Ni4AgCuSn2 (R-3m), +1.5% uniaxial strain along [0001] | AM05 | mean density of states in a window of roughly ±0.2 eV centred on E_F: 0.524 states/eV per atom